Computed values

lone Cu adatom on Mo(110) with 0.5 ML of O preadsorbed at threefold hollows in a (2×1) pattern | transition-state theory on RPBE with r2SCAN+rVV10's prefactor (remark: the same calculation in r2SCAN+rVV10 missed its lab check on barriers) | per-path rate constant for hopping in the lowest-barrier direction at 25 °C 7.6e+07 s⁻¹ | per-path rate constant for hopping in the lowest-barrier direction at 100 °C 5.9e+08 s⁻¹ | per-path rate constant for hopping in the lowest-barrier direction at 250 °C 6.1e+09 s⁻¹ | per-path rate constant for hopping in the lowest-barrier direction at 400 °C 2.2e+10 s⁻¹
isolated Rh adatom at the B-type step (triangular microfacet) on Ru(0001) | transition-state theory on PBEsol (remark: the same calculation in r2SCAN+rVV10 missed its lab check on barriers; the prefactor is assumed, and may be tenfold off) | interlayer mass-transport rate per path, exchange mechanism, downward, at 25 °C 0.19 s⁻¹ | interlayer mass-transport rate per path, exchange mechanism, downward, at 100 °C 88 s⁻¹ | interlayer mass-transport rate per path, exchange mechanism, downward, at 250 °C 97000 s⁻¹ | interlayer mass-transport rate per path, exchange mechanism, downward, at 400 °C 4.7e+06 s⁻¹
aqueous cleavage of the Si-O bond of Si(OH)2-O in the ring Si(OH)2O(SiH2O) (a cluster model of strained SiO2) by water, pure water, 3 explicit water molecules added, via the associative pathway | ωB97M-V/C-PCM//B3LYP-D4 (remark: this method missed its lab check) | ΔG of the reactant complex vs. separated reactants (25 °C) 7.8 kJ/mol | first transition-state free energy referenced to the reactants at infinite separation (silicon–oxygen bond formation, 25 °C) 19.3 kJ/mol | Gibbs free energy of the first intermediate (adduct) relative to the separated reactants at 25 °C 7.8 kJ/mol | relative free energy at 25 °C of the adduct formed as the second intermediate, with the sum of the isolated reactants set to zero 27.7 kJ/mol | ΔG(TS3, Si–O cleavage) vs. separated reactants at 25 °C 43.4 kJ/mol | Gibbs energy ΔG of the post-reactive complex relative to the reactants at infinite separation (25 °C) -88.6 kJ/mol
the gas-phase ion-pair formation e⁻ + RhI(CO)3 → RhI(CO)2⁻ + CO⁺ + e⁻ | r2SCAN-D4//ωB97X-D3(BJ) (remark: not checked against measurements) | reaction threshold energy from thermochemistry at 0 K 12.88 eV
AlH(Me-amd) on Cu(111), Me-amd: N,N'-dimethylacetamidinate | rev-vdW-DF2 | d_Al–H of the adsorbed species 1.76 Å
a free-standing (111) film of 5 cation layers cut from monoclinic (P21/c) Hf0.5Zr0.5O2, Hf and Zr in alternate planes, bare | r2SCAN+rVV10 (remark: not checked against measurements; the k-mesh can miss a band edge) | ionization energy averaged over both surfaces 7.12 eV | EA (average of both surfaces) 2.87 eV | computed E_g (counting any surface states) 4.26 eV
(2×1)-reconstructed Si(100) surface with each dimer atom capped by one H, Zr atom (bonded to 4 Cl and H) of intact adsorbed ZrCl4, adsorption density 0.85 nm⁻² | r2SCAN ΔSCF on r2SCAN+rVV10 geometries (remark: not checked against measurements; less sure for a transition metal in a compound) | initial-state Zr 3d5/2 chemical shift referenced to Zr bonded to 4 Cl atoms in the free ZrCl4 molecule -0.32 eV
alpha-cristobalite SiO2 (101) surface carrying 4.9 × 10¹⁴ single silanols/cm², band of the antisymmetric N-C stretch of CH3 bonded to N (mixed with the rock of CH3 bonded to N; bend of OH bonded to Si; the lower in wavenumber of 2 such; one mode per cell) at the reacting site before the step O-Hf(C5H5)(NMe2)2* → O-HfH(C5H5)(NMe2)* + MeN=CH2 (earlier: HfCp(NMe2)3 binds at O-H and loses NMe2 as HNMe2), slab model with a cell area of 1.6 nm² | rev-vdW-DF2 | mean internuclear distance r of the bonds taking part in the stretch 1.467 Å
Sc–O bond cleavage in Sc(OH)F(H2O)-OSc(OH)2(H2O) (a cluster model of Sc2O3) by F⁻ in aqueous solution, 3 addl. explicit H2O, 1 M etchant, alt. path (not lowest found), ligand association at the metal first | r2SCAN-D4/SMD//B3LYP-D4 (remark: this method missed its lab check; the metal has fewer neighbors than in many solids, so may react far more easily than its film; the metal may hold too few waters; ωB97M-V's barriers on metals are below measured ones; forms with a further bridge, which can be much lower, were left out) | Gibbs energy of activation at 25 °C taken as the largest increase from the reactants or any preceding minimum 45.8 kJ/mol
H2O adsorbate on TaSi2(10-12), Si-terminated | optB88-vdW//rev-vdW-DF2 (remark: the same calculation in rev-vdW-DF2 missed its lab check) | surface binding energy of the adsorbate, E_b (negative if bound) -0.43 eV
interstitial O in amorphous In2O3, at a site where it rests at charge 0 as a peroxide ion, with O bonded to In at 2.22 Å, In at 2.28 Å, In at 2.34 Å, and O bonded to In at 2.15 Å, In at 2.51 Å | HSE (remark: a learned potential made the glass; not checked against measurements, and a related check on crystals missed; a single hole may be bound too weakly; one site in one model) | effective correlation energy U_eff -0.49 eV
ZnO (P63mc) with S on 6.25% of the O sites (2.6×10²¹ cm⁻³), periodic array of neutral dopants, at the undoped r2SCAN lattice, no spin-orbit coupling | TASK on r2SCAN geometries (remark: not checked against measurements) | computed forbidden energy gap of the dopant-free host 2.068 eV | computed occupied–unoccupied gap of the doped cell on the sampled k-grid 1.940 eV